DFT results

Compound; Symmetry; Case; Functional; Result
InMo6Te6; C2/m; -; r2SCAN+rVV10; "band center ε_5s − E_F of occupied Te states -11.24 eV; 5p-projected electron count per Te site in the occupied bands 4.3; band center ε_5p − E_F of occupied Te states -2.81 eV"
rhombohedral Zr3O2; R-3c; -; hybrid DFT (HSE06); computed bandgap energy 0.00 eV
orthorhombic Ba2NiUS5; Cmc21; -; r2SCAN+rVV10; "minimum nickel–sulfur bond distance d_min 2.25 angstrom; minimum uranium–sulfur bond distance d_min 2.60 angstrom; minimum barium–sulfur bond distance d_min 3.05 angstrom"
Fe3Ge; I4/mmm; -; DFT (r2SCAN); "wavelength of the reflectance dip 520 nm; reflectance R(λ_dip) 48 %"
monoclinic RbNaPuO3; P21/m; -; DFT (r2SCAN); formation energy -2.50 eV atom⁻¹
orthorhombic LiScUS4; Imma; -; hybrid DFT (HSE06); computed direct gap E_g^dir 1.98 eV
cubic ScRu2Si; Fm-3m; Mössbauer hyperfine parameters of 99Ru; DFT (r2SCAN); "Ru Mössbauer isomer shift with respect to ruthenium metal -0.46 mm/s; eQV_zz(Ru) 0.00 mm/s"
triclinic C26H20N2S6; P-1; -; r2SCAN+rVV10; "electron density-of-states effective mass 8.1 mₑ; effective density of states at the conduction band edge at 300 K 5.8e+20 cm^-3; CB1–CB2 separation 1.59 eV; effective mass (holes) 3.4 mₑ; hole density-of-states effective mass 4.9 mₑ; effective density of states in the valence band at 300 K 2.7e+20 cm^-3"
triclinic BaCa3Si10O6N12; P1; -; r2SCAN shifted to the HSE06 gap; "long-wavelength refractive index 1.87; ε_∞ 3.49; RI at 589 nm 1.89; zero-frequency electronic birefringence Δn(0) 0.028; birefringence value (Δn) at λ = 589 nm 0.029; reciprocal dispersive power 51"
orthorhombic MoPt2Ge2Si; Pmc21; -; DFT (r2SCAN); "average Bader volume of Mo 14.7 Å3; average Bader volume of Pt 19.0 Å3; average Bader volume of Ge 14.0 Å3; average Bader volume of Si 12.1 Å3"
monoclinic C14H12CuN4O4; C2/c; -; r2SCAN+rVV10; elastic constant C46 0.6 GPa
BaPtBi2; Cmmm; -; r2SCAN+rVV10; "CIE 1976 lightness 74; color coordinate a* 1; CIELAB b* 5; C* (CIELAB color) 5"
trigonal RbKNbF6; P-31c; -; DFT (r2SCAN); formation energy -3.23 eV atom⁻¹
tetragonal GdNiSb2; P4/nmm; -; DFT (r2SCAN); "interband contribution to ε_2 at 3 eV 11; interband contribution to ε_2 at 5 eV 8.7"
Ti12ZnGa3; P4/mmm; -; DFT (r2SCAN); g(E_F) 0.89 per eV per atom
rhombohedral V3Ru4Ge; R-3m; -; DFT (r2SCAN); "minimum vanadium–ruthenium bond distance d_min 2.55 angstrom; minimum ruthenium–germanium bond distance d_min 2.56 angstrom"
monoclinic Li3Mn(PO4)2; C2/c; -; r2SCAN+U; "3d-projected electron count per Mn site in the occupied bands 4.9; occupied Mn 3d band centre relative to the VBM -3.53 eV; 3p-projected electron count per P site in the occupied bands 1.1; occupied P 3p band centre relative to the VBM -5.57 eV; 2p-projected electron count per O site in the occupied bands 5.1; occupied O 2p band centre relative to the VBM -3.28 eV"
Cs2MnSiSe4; Fddd; -; r2SCAN+rVV10; "m_h* (∥ a) 5.3 mₑ; b-axis hole effective mass 13 mₑ; effective mass of holes in the c direction 21 mₑ"
tetragonal MgMnGaO4; P4122; -; r2SCAN+U; "in-plane electron effective mass m*_ab 2.1 mₑ; effective electron mass in the c direction 26 mₑ"
tetragonal Ti5Ga2Sb; I4/mcm; -; DFT (r2SCAN); "absolute value of eQV_zz/h at the antimony nucleus 50.0 MHz; highest Sb NQR frequency 14.9 MHz"
La2Cu5Al12; R-3m; -; DFT (r2SCAN); "minimum copper–aluminum bond distance d_min 2.58 angstrom; shortest Cu–Cu distance 2.58 angstrom; minimum lanthanum–aluminum bond distance d_min 3.26 angstrom"
EuMgRh; P-62m; -; DFT (r2SCAN); g(E_F) 1.09 per eV per atom
monoclinic RbUO3I; P21/m; -; r2SCAN+rVV10; "average Bader volume of Rb 27.0 Å3; average Bader volume of U 15.4 Å3; average Bader volume of O 16.1 Å3; average Bader volume of I 47.9 Å3"
ScTe5; Cmcm; -; r2SCAN+rVV10; "shortest Te–Te distance 2.71 angstrom; minimum scandium–tellurium bond distance d_min 2.97 angstrom"
In3Sn2; R-3m; -; DFT (r2SCAN); "CIE 1976 lightness 95; color coordinate a* 0.00; CIELAB b* 0.00; C* (CIELAB color) 0.00"
rhombohedral LaRhPt2Ga4; R-3m; -; DFT (r2SCAN); "minimum platinum–gallium bond distance d_min 2.60 angstrom; minimum rhodium–gallium bond distance d_min 2.62 angstrom; minimum lanthanum–gallium bond distance d_min 3.11 angstrom"
orthorhombic NaSrFe4As4; Cmmm; -; DFT (r2SCAN); "EFG tensor eigenvalue V_zz for Na 0.38 ×10²¹ V/m²; electric field gradient asymmetry η at the sodium nucleus 0.28; absolute value of eQV_zz/h at the sodium nucleus 0.965 MHz; highest Na NQR frequency 0.489 MHz; EFG tensor eigenvalue V_zz for Sr -1.91 ×10²¹ V/m²; electric field gradient asymmetry η at the strontium nucleus 0.37"
rhombohedral Sr3InCrO6; R-3c; -; r2SCAN+U; net magnetic moment μ 0.00 Bohr magnetons per atom
orthorhombic ordered Pd2Sb0.5As0.5; Cmc21; -; DFT (r2SCAN); "unscreened Drude plasma frequency ħω_p 3.30 eV; first (lowest) plasmon energy 16.21 eV; plasmonic FOM (−Re ε/Im ε) at 633 nm 0.29; solar energy absorption of an opaque layer 39 %; T_lum (film thickness 10 nm) 24 %; hyperbolic bandwidth 0.00 eV"
orthorhombic Y6Mg5Bi; Immm; -; DFT (r2SCAN); computed bandgap energy 0.00 eV
tetragonal Sc2Rh5CuSi2; P4/mbm; -; DFT (r2SCAN); "3d-projected electron count per Sc site in the occupied bands 1.7; band center ε_3d − E_F of occupied Sc states -2.72 eV; 4d-projected electron count per Rh site in the occupied bands 8.4; band center ε_4d − E_F of occupied Rh states -2.88 eV; 3d-projected electron count per Cu site in the occupied bands 9.7; band center ε_3d − E_F of occupied Cu states -2.31 eV"
orthorhombic Na5TiCl8; Cmmm; -; r2SCAN+U+rVV10; volume per atom 24.0 Å^3/atom